Crystal & Symmetry & Case & Functional & Remark & Result \\
\hline
In3PSb2 & I4/mmm & at 2 GPa & PBE & - & density of states within about 0.2 eV of the Fermi level 0.583 states/eV per atom \\
Bi$_3$SbTe$_6$ & - & isolated sheet, strained -2.4% along both in-plane axes & r²SCAN & - & ionization energy 5.11 eV \\
y-Y$_2$Si$_2$O$_7$ & - & uniaxial strain ∥ [100]: +2%, transverse dimensions constant & PET-OMat-S (machine-learned potential) & - & energy relative to the unstrained cell 2.731 meV/atom; uniaxial stress, positive in tension 3.276 GPa \\
SnGe & F-43m & at 6 GPa & GFN1-xTB (tight binding) & without LO-TO splitting & top optical phonon 261 cm-1 \\